First-principles data

C6H4ClNO2 in #1, 2 GPa by PBE0 → calculated direct band gap 5.071 eV